{"formula": "Sn4CoNi", "sg": "I422, no. 97", "xc": "GGA-PBEsol", "calculated VBM–CBM gap [eV]": 0.0}
{"formula": "PdZr2Si2", "sg": "Immm, no. 71", "case": "uniaxial strain ∥ [010]: +3%, transverse dimensions constant", "xc": "GGA-PBEsol", "density of states N(E) averaged over approximately E_F ± 0.2 eV [states/eV per atom]": 0.643, "strain-induced change in total energy [meV/atom]": 12.18, "uniaxial tensile stress (negative in compression) [GPa]": 7.566}